Calculated properties

| formula | case | method | remark | result |
|---|---|---|---|---|
| polar orthorhombic Hf0.5Zr0.5O2 (space group Pca2_1) with 6.25% of the cations replaced by Ba and 6.25% by W | fully relaxed (zero stress), one Hf14Zr14Ba2W2O64 SQS realization, single ferroelectric domain, Voigt axes 1 ∥ long lattice vector and 3 ∥ P counted from fluorite | DFT (r2SCAN) | not checked against measurements; uncertain, as one strain is very soft | piezoelectric modulus d33 -3.2 pm/V; piezoelectric modulus d31 -15.1 pm/V; piezoelectric modulus d32 -2.4 pm/V; piezoelectric modulus d15 -11.5 pm/V; piezoelectric modulus d24 11.4 pm/V |
| polar orthorhombic HfO2 (space group Pca2_1) with 6.25% of the cations replaced by Sr and 12.5% by Nb | fully relaxed (zero stress), one Hf26Nb4Sr2O64 SQS realization, single ferroelectric domain, Voigt axes 1 ∥ long lattice vector and 3 ∥ P counted from fluorite | DFT (LDA) | not checked against measurements | piezoelectric modulus d33 -1.2 pm/V; piezoelectric modulus d31 -2.8 pm/V; piezoelectric modulus d32 -2.6 pm/V; piezoelectric modulus d15 -0.7 pm/V; piezoelectric modulus d24 10.7 pm/V; d33,f piezo coefficient of a clamped thin film (c-axis direction) -2.99 pm/V |
| polar orthorhombic HfO2 (space group Pca2_1) with 3.12% of the cations replaced by Si and 3.12% by Ce | fully relaxed (zero stress), one Hf30SiCeO64 SQS realization, single ferroelectric domain, Voigt axes 1 ∥ long lattice vector and 3 ∥ P counted from fluorite | hybrid DFT (HSE06) | not checked against measurements; uncertain, as one strain is very soft | piezoelectric modulus d33 -2.1 pm/V; piezoelectric modulus d31 -6.9 pm/V; piezoelectric modulus d32 -1.6 pm/V; piezoelectric modulus d15 -4.7 pm/V; piezoelectric modulus d24 26.9 pm/V |
| polar orthorhombic (Pca21) Hf0.5Zr0.5O2 with N on 3.12% of the anion sites and F on 3.12% of the anion sites | stress-free, one quasi-random Hf16Zr16O60N2F2 cell, single domain, axis 1 the long one and 3 along the polarization as counted from fluorite | hybrid DFT (HSE06) | not checked against measurements | piezoelectric modulus d33 -1.0 pm/V; piezoelectric modulus d31 -3.9 pm/V; piezoelectric modulus d32 -1.9 pm/V; piezoelectric modulus d15 -3.7 pm/V; piezoelectric modulus d24 5.7 pm/V; d33,f piezo coefficient of a clamped thin film (c-axis direction) -2.59 pm/V |
| polar orthorhombic (Pca21) Hf0.5Zr0.5O2 with Gd on 6.25% of the cation sites, Ti on 3.12% of the cation sites and compensating vacancies on 1.56% of the O sites | stress-free, one quasi-random Zr15Hf14Gd2TiO63 cell, single domain, axis 1 the long one and 3 along the polarization as counted from fluorite | hybrid DFT (HSE06) | not checked against measurements; uncertain, as one strain is very soft; functionals disagree widely | piezoelectric modulus d33 -3.3 pm/V |
| polar orthorhombic (Pca21) Hf0.25Zr0.75O2 with Sr on 6.25% of the cation sites and compensating vacancies on 3.12% of the O sites | stress-free, one quasi-random Zr23Hf7Sr2O62 cell, single domain, axis 1 the long one and 3 along the polarization as counted from fluorite | DFT-PBEsol | not checked against measurements | piezoelectric modulus d33 -2.5 pm/V; piezoelectric modulus d31 -0.9 pm/V; piezoelectric modulus d32 -4.4 pm/V; piezoelectric modulus d15 -4.1 pm/V; piezoelectric modulus d24 7.3 pm/V; d33,f piezo coefficient of a clamped thin film (c-axis direction) -4.28 pm/V |
| wurtzite Al0.67Sc0.33N with Ca on 4.17% of the cation sites and Hf on 4.17% of the cation sites | stress-free, one quasi-random Al28Sc16Hf2Ca2N48 cell, single domain | hybrid DFT (HSE06) | the same calculation in r2SCAN+rVV10 missed its lab check | piezoelectric modulus d33 27.7 pm/V; piezoelectric modulus d31 -10.1 pm/V; piezoelectric modulus d15 -2.5 pm/V; d33,f piezo coefficient of a clamped thin film (c-axis direction) 13.57 pm/V |
| wurtzite ZnO with zirconium substituted on 4.17% of cation sites and a compensating cation-vacancy concentration of 4.17% of cation sites | stress-free, Zn44Zr2O48 SQS supercell, one configuration, monodomain | DFT (LDA) | the same calculation in r2SCAN+rVV10 missed its lab check | piezoelectric modulus d33 15.1 pm/V; piezoelectric modulus d31 -7.2 pm/V; piezoelectric modulus d15 -14.4 pm/V; d33,f piezo coefficient of a clamped thin film (c-axis direction) 6.62 pm/V |
| magnesium-doped wurtzite ZnS (50% of cation sites) | stress-free, Zn24Mg24S48 SQS supercell, one configuration, monodomain | DFT (r2SCAN) | not checked against measurements | piezoelectric modulus d33 5.8 pm/V; piezoelectric modulus d31 -2.9 pm/V; piezoelectric modulus d15 -7.0 pm/V; d33,f piezo coefficient of a clamped thin film (c-axis direction) 3.55 pm/V |
| Pca2₁ Hf0.5Zr0.5O2 with 6.25% Sc on cation sites and 3.12% H on anion sites | fully relaxed (zero stress), one Hf15Zr15Sc2O62H2 SQS realization, single ferroelectric domain, Voigt axes 1 ∥ long lattice vector and 3 ∥ P counted from fluorite | DFT-PBEsol | not checked against measurements | piezoelectric modulus d33 -1.9 pm/V; piezoelectric modulus d31 -2.2 pm/V; piezoelectric modulus d32 -2.5 pm/V; piezoelectric modulus d15 -2.7 pm/V; piezoelectric modulus d24 7.8 pm/V; d33,f piezo coefficient of a clamped thin film (c-axis direction) -3.47 pm/V |
| polar orthorhombic (Pca21) Hf0.75Zr0.25O2 with Sc on 12.5% of the cation sites and compensating vacancies on 3.12% of the O sites | stress-free, one quasi-random Hf21Zr7Sc4O62 cell, single domain, axis 1 the long one and 3 along the polarization as counted from fluorite | r2SCAN+rVV10 | not checked against measurements; functionals disagree widely | piezoelectric modulus d33 -0.7 pm/V; d33,f piezo coefficient of a clamped thin film (c-axis direction) -1.25 pm/V |
| Sr-doped polar orthorhombic (Pca2_1) HfO2 with Sr on 3.12% of cation sites, compensating vacancies on 1.56% and uncompensated vacancies on 3.12% of the O sites | fully relaxed (zero stress), one Hf31SrO61 SQS realization, single ferroelectric domain, Voigt axes 1 ∥ long lattice vector and 3 ∥ P counted from fluorite | DFT (LDA) | not checked against measurements | piezoelectric modulus d33 -3.6 pm/V; piezoelectric modulus d31 -0.5 pm/V; piezoelectric modulus d32 -2.1 pm/V; piezoelectric modulus d15 -1.2 pm/V; piezoelectric modulus d24 7.0 pm/V; d33,f piezo coefficient of a clamped thin film (c-axis direction) -4.52 pm/V |
| wurtzite ZnO with Na on 8.33% of the cation sites and compensating vacancies on 4.17% of the O sites | stress-free, Zn44Na4O46 SQS supercell, one configuration, monodomain | r2SCAN+rVV10 | this method missed its lab check | piezoelectric modulus d33 14.1 pm/V; piezoelectric modulus d31 -6.9 pm/V; piezoelectric modulus d15 -16.0 pm/V; d33,f piezo coefficient of a clamped thin film (c-axis direction) 6.92 pm/V |
| Be/Ge co-substituted wurtzite GaN with cation-site fractions of 25% Be and 25% Ge | stress-free, Ga24Be12Ge12N48 SQS supercell, one configuration, monodomain | DFT (r2SCAN) | the same calculation in r2SCAN+rVV10 missed its lab check | piezoelectric modulus d33 1.4 pm/V; piezoelectric modulus d31 -0.7 pm/V; piezoelectric modulus d15 -1.3 pm/V; d33,f piezo coefficient of a clamped thin film (c-axis direction) 1.11 pm/V |
| polar orthorhombic ZrO2 (space group Pca2_1) with 6.25% of the cations replaced by Sr and 12.5% by Nb | fully relaxed (zero stress), one Zr26Nb4Sr2O64 SQS realization, single ferroelectric domain, Voigt axes 1 ∥ long lattice vector and 3 ∥ P counted from fluorite | DFT-PBEsol | not checked against measurements | piezoelectric modulus d33 -0.8 pm/V; piezoelectric modulus d31 -4.8 pm/V; piezoelectric modulus d32 -4.5 pm/V; piezoelectric modulus d15 -2.3 pm/V; piezoelectric modulus d24 15.9 pm/V; d33,f piezo coefficient of a clamped thin film (c-axis direction) -3.64 pm/V |
| wurtzite Zn0.67Mg0.33O with Ga on 4.17% of the cation sites and compensating vacancies on 2.08% of the cation sites | stress-free, one quasi-random Zn29Mg16Ga2O48 cell, single domain | hybrid DFT (HSE06) | the same calculation in r2SCAN+rVV10 missed its lab check | piezoelectric modulus d33 13.6 pm/V; piezoelectric modulus d31 -6.0 pm/V; piezoelectric modulus d15 -8.9 pm/V; d33,f piezo coefficient of a clamped thin film (c-axis direction) 7.39 pm/V |
| non-centrosymmetric orthorhombic Pca21 Hf0.5Zr0.5O2 with Se on 1.56% of the anion positions | fully relaxed (zero stress), one Hf16Zr16O63Se SQS realization, single ferroelectric domain, Voigt axes 1 ∥ long lattice vector and 3 ∥ P counted from fluorite | r2SCAN+rVV10 | not checked against measurements | piezoelectric modulus d33 -2.3 pm/V; piezoelectric modulus d31 -2.5 pm/V; piezoelectric modulus d32 -2.0 pm/V; piezoelectric modulus d15 -1.6 pm/V; piezoelectric modulus d24 7.6 pm/V; d33,f piezo coefficient of a clamped thin film (c-axis direction) -3.76 pm/V |
| Pca2_1 ZrO2:(Y,Si) with 12.5% Y and 6.25% Si on the cation sublattice and 3.12% charge-compensating V_O on the O sublattice | fully relaxed (zero stress), one Zr26Y4Si2O62 SQS realization, single ferroelectric domain, Voigt axes 1 ∥ long lattice vector and 3 ∥ P counted from fluorite | DFT (LDA) | not checked against measurements; the polar phase is strongly distorted | piezoelectric modulus d33 -2.4 pm/V; piezoelectric modulus d31 8.2 pm/V; piezoelectric modulus d32 -3.1 pm/V; piezoelectric modulus d15 5.2 pm/V; piezoelectric modulus d24 14.6 pm/V; d33,f piezo coefficient of a clamped thin film (c-axis direction) -1.25 pm/V |